formula, system, method, remark, result
dissociation of Al(CH3CH(CH2)CH3)3* into Al(CH3CH(CH2)CH3)2* and CH3CH(CH2)CH3* on Al-terminated NiAl(100), -, harmonic transition-state theory on rev-vdW-DF2, this method missed its lab check on barriers, "log10 of the forward rate coefficient in s⁻¹ at 200 °C 12.3; log10 of the forward rate coefficient in s⁻¹ at 300 °C 12.3; log10 of the forward rate coefficient in s⁻¹ at 400 °C 12.4; lg(k_rev/s⁻¹) at 300 °C, site-normalised, unit coverages 2.9; log10 γ at 300 °C, γ = reaction probability per gas-surface collision 0.0"
surface reaction Co(CH2CHCH2)(CO)3(a) → Co(CH2CHCH2)(CO)2(a) + CO(a) on Si-terminated CoSi2(111) with Co preadsorbed at 6.1 atoms nm⁻², 1.49 nm² cell, harmonic transition-state theory on r2SCAN+rVV10//rev-vdW-DF2, "the same calculation in rev-vdW-DF2 missed its lab check on clean surfaces' barriers; a bond is so stretched that an adsorbate may be little more than its pieces; may include the slab's own magnetism; the barrier may be far too high, as the path may not begin at the reactant's lowest pose; may be too fast, as any rise to the separated fragments isn't counted", log10 of the forward rate coefficient in s⁻¹ at 200 °C 3.7; log10 of the forward rate coefficient in s⁻¹ at 300 °C 5.2; log10 of the forward rate coefficient in s⁻¹ at 400 °C 6.3
elementary step SiH3N(CH3)2* ⟶ N(CH3)2* + SiH3* on Mo3Si(110) (Si termination) precovered with 3.0 CO/nm², 1.35 nm² cell, harmonic transition-state theory on RPBE//rev-vdW-DF2, "may be too fast, as any rise to the separated fragments isn't counted", "log10 of the forward rate coefficient in s⁻¹ at 200 °C -3.5; log10 of the forward rate coefficient in s⁻¹ at 300 °C -0.5; log10 of the forward rate coefficient in s⁻¹ at 400 °C 1.6; log10 of the probability of reaction per impinging gas molecule at 300 °C, provided the layer does not block it -11.2"
reaction HfH(cyclo[CCHCHCHCH])(NH)* → HfH(NH)* + cyclo[CCHCHCHCH]* on Hf/N-terminated HfN(100), -, harmonic transition-state theory on r2SCAN+rVV10//rev-vdW-DF2, the same calculation in rev-vdW-DF2 missed its lab check on barriers; a much lower path may exist, "log10 of the forward rate coefficient in s⁻¹ at 200 °C -9.2; log10 of the forward rate coefficient in s⁻¹ at 300 °C -5.3; log10 of the forward rate coefficient in s⁻¹ at 400 °C -2.5; lg(k_rev/s⁻¹) at 300 °C, site-normalised, unit coverages 6.9"
the reaction HCHO* → CH2* + O* on Mo(110) precovered with 2.3 (Cp) per nm², 1.75 nm² cell, harmonic transition-state theory on RPBE//rev-vdW-DF2, -, "log10 of the forward rate coefficient in s⁻¹ at 200 °C 8.2; log10 of the forward rate coefficient in s⁻¹ at 300 °C 9.1; log10 of the forward rate coefficient in s⁻¹ at 400 °C 9.7; lg(k_rev/s⁻¹) at 300 °C, site-normalised, unit coverages -4.5"
reaction NiCp2* + H* → Ni(Cp)* + CpH* on Al-terminated Ni2Al3(10-11), -, harmonic transition-state theory on RPBE//rev-vdW-DF2, "the path may rise further; only an estimate, as no saddle converged", "log10(kf/s⁻¹) at 200 °C, per site at unit coverages -8.1; log10(kf/s⁻¹) at 300 °C, per site at unit coverages -4.3; log10(kf/s⁻¹) at 400 °C, per site at unit coverages -1.7; lg(k_rev/s⁻¹) at 300 °C, site-normalised, unit coverages -25.5"
dissociation of adsorbed CH3C(CH3)NCH into adsorbed CH3C(CH2)NCH and H on Ni/Si-terminated NiSi(010) (b < a < c setting), -, harmonic transition-state theory on optB88-vdW//rev-vdW-DF2, the same calculation in rev-vdW-DF2 missed its lab check on barriers, "log10 of the forward rate coefficient in s⁻¹ at 200 °C 5.4; log10 of the forward rate coefficient in s⁻¹ at 300 °C 6.8; log10 of the forward rate coefficient in s⁻¹ at 400 °C 7.8; lg(k_rev/s⁻¹) at 300 °C, site-normalised, unit coverages 4.3"
the reaction COOH* → CO* + OH* on Rh(100), -, harmonic transition-state theory on RPBE//rev-vdW-DF2, the saddle is mainly another motion than the bond's breaking, "log10 of the forward rate coefficient in s⁻¹ at 200 °C 9.1; log10 of the forward rate coefficient in s⁻¹ at 300 °C 9.9; log10 of the forward rate coefficient in s⁻¹ at 400 °C 10.5; lg(k_rev/s⁻¹) at 300 °C, site-normalised, unit coverages 1.9"